Calculated properties

When monoclinic InSbSe3 (space group C2/m) is calculated with PBE+D3(BJ), the first-shell ⟨d⟩ at the Se site is 2.843 Å.

When monoclinic SbSe2 (space group C2/c) is calculated with DFT-PBEsol, the first-shell ⟨d⟩ at the Se site is 2.725 Å.

We ran DFT-PBEsol on monoclinic Mn5Se8 (space group C2/m) and found that its first-shell ⟨d⟩ at the Se site is 2.431 Å.

We ran DFT-r2SCAN on monoclinic ZnCd5Se6 (space group C2/m) and found that its first-shell ⟨d⟩ at the Se site is 2.804 Å.

When SnSiSe4 (space group P2) is calculated with DFT-PBE, the first-shell ⟨d⟩ at the Se site is 2.388 Å.

We ran DFT-PBE on monoclinic NbTaSe5 (space group Pm) and found that its first-shell ⟨d⟩ at the Se site is 2.545 Å.

When monoclinic WSe3 (space group P21/c) is calculated with DFT-PBEsol, the first-shell ⟨d⟩ at the Se site is 2.455 Å.

When monoclinic Hg3K2Ge2Se8 (space group C2) is calculated with DFT-PBE, the first-shell ⟨d⟩ at the Se site is 2.471 Å.

When LiAgCSe3 (space group Cc) is calculated with DFT-PBEsol, the first-shell ⟨d⟩ at the Se site is 1.864 Å.